Ca$_{14}$LaMg [P4/mmm] was studied in r²SCAN, where its bulk modulus B equals 18 GPa.